Q: What does revPBE give for Rh$_3$Si$_2$ (0001) in P-3m1 (film 15.1 angstroms in thickness)?
A: The E$_{vac}$ − E$_F$ is 4.34 eV.

Q: What does PBEsol give for substitutional Se on the P site (Se$_\text{P}$) in Pd$_5$InP in P4/mmm (1 out of 4)?
A: The ΔE$_{sub}$ is 1.58 eV.

Task: estimate the HSEsol result for a sheet of Hf4Se3S5.
Answer: electron affinity (EA) 5.06 eV

Task: estimate the MACE-MPA-0+D3(BJ) (machine-learned potential) result for Ga$_2$O$_3$ in R-3.
Answer: formation enthalpy -2.01 eV/atom
In the lab, Ga2O3 (C2/m) shows a formation enthalpy of -1080 kJ/mol (298 K).

Task: estimate the PET-OMat-S (machine-learned potential) result for Mn$_2$Co$_2$Al$_3$In in Fmmm.
Answer: atomic volume 13.2 Å³ per atom

Q: What does r2SCAN+D3(BJ) give for H$_5$AsP$_2$O$_{10}$ in P-1?
A: The density ρ is 2.970 g/cm3, the mean nearest-neighbor separation is 1.247 Å, the cell length a is 4.532 Å, the unit cell dimension b is 5.535 Å, the c is 6.985 Å and the avg. distance from As to its 4 NNs is 1.804 Å.

Task: estimate the rVV10 result for a sheet of MnCl$_3$ in P3$_2$12 (2 ML) (remark: not the ground state).
Answer: electron affinity (EA) 6.23 eV

Q: What does PBEsol give for Fe2CoNi2 in Imm2 (remark: doubtful: it includes the strain energy of another functional's geometry)?
A: The ΔE$_{mix}$ vs. Immm Fe$_2$Ni$_3$ and Immm Fe$_2$Co$_3$ is 23.97 meV per atom.

Q: What does PBE+D3(BJ) give for a sheet of α-SnO in P4/nmm (layer number N = 1)?
A: The mean nearest-neighbor separation is 2.247 Å, the out-of-plane distance between the outermost atoms is 2.371 Å and the cell length a is 3.817 Å.

Q: What does optB86b-vdW give for Ni$_3$Ga$_2$Sn$_2$ (001) in C2/m (film 14.7 angstroms in thickness) (remark: doubtful: it includes the strain energy of another functional's geometry)?
A: The E$_{surf}$ is 1.05 J m⁻².

Q: What does PBE give for substitutional Sn on the In site (Sn$_\text{In}$) (site 5 of 5) in In$_5$AlP$_4$As$_2$ in Cm (1 out of 15) (remark: doubtful)?
A: The ΔE$_{sub}$ is 0.84 eV.

Task: estimate the PBE+D3(BJ) result for AuCu$_3$Sn$_4$ (10-10) in P-3m1 (film 3.6 angstroms in thickness).
Answer: E$_{vac}$ − E$_F$ 4.22 eV

Task: estimate the PBE+D3(BJ) result for a sheet of BaSr$_3$F$_4$I$_4$ (remark: doubtful).
Answer: ionization potential (IP) 6.79 eV

Q: What does LAK give for the (010) surface of Sc4AlN5 in Immm (8.9 Å film)?
A: The electron affinity (EA) is 2.90 eV.

Q: What does r2SCAN+D3(BJ) give for CsSbF$_6$ (11-20) in R-3 (film 3.8 angstroms in thickness) (remark: doubtful: it includes the strain energy of another functional's geometry)?
A: The E$_{surf}$ is 0.17 J m⁻².

Task: estimate the PET-MAD-S 1.6+D3(BJ) (machine-learned potential) result for HfPtSe$_4$ in P2/m.
Answer: atomic volume 23.1 Å³ per atom

Q: What does r2SCAN give for the (010) surface of Mg2HgZnO4 in Amm2 (12.0 Å film)?
A: The electron affinity (EA) is 4.83 eV.

Task: estimate the LDA result for substitutional Bi on the Mo site (Bi$_\text{Mo}$) in WMoSe$_4$ in P-6m2 ((0001)-oriented, in-plane biaxial strain of +2.4%, 1 of 4 sites doped) (remark: doubtful: it includes the strain energy of another functional's geometry).
Answer: ΔE$_{sub}$ 4.71 eV

Task: estimate the PBE result for Pd substituting for Cu (5-fold site) in SrCu2Sb2 in Cmme (1 in 12).
Answer: cell length a 6.502 Å, unit cell dimension b 6.510 Å, c 10.91 Å, mean distance between the dopant and its 5 nearest neighbours 2.724 Å and relative change in mean atomic volume 0.375 %

Q: What does r2SCAN+D3(BJ) give for a sheet of TaSTe in R3m (4 ML)?
A: The energy of cleavage is 0.48 J m⁻².

Q: What does PBEsol give for Pb$_3$CdTe$_4$ (11-20) in R-3m (film 6.7 angstroms in thickness)?
A: The electron affinity (EA) is 4.34 eV.

Task: estimate the r2SCAN result for a neutral In vacancy in InGaAlP3 in Imm2 (30-atom cell, from the pure elements) (remark: doubtful: it includes the strain energy of another functional's geometry).
Answer: E$_{form}$ 4.35 eV

Q: What does optB86b-vdW give for substitutional Ge on the Sb site (Ge$_\text{Sb}$) in SbNbS$_4$ in P-6m2 (25% Ge-doped)?
A: The D(E) averaged from about 0.4 eV below to about 0.4 eV above E$_F$ is 0.586 states/eV per atom.

Q: What does PBE give for the (110) surface of CdO in F-43m (10.9 Å film)?
A: The mean nearest-neighbor separation is 2.182 Å, the z$_{max}$ − z$_{min}$ of the slab's atomic positions is 9.143 Å and the minimum atomic pair distance r$_{min}$ is 2.108 Å.